Computed values

lithium vanadium fluoride (Li₂V₂F₇) [No. 2] by r2SCAN+U -> ΔHf -3.1 eV atom⁻¹
intermetallic CrCo₂Rh [No. 119] by DFT-r2SCAN -> real part of the dielectric function at 633 nm -0.83, imaginary part of the dielectric constant at a wavelength of 633 nm 35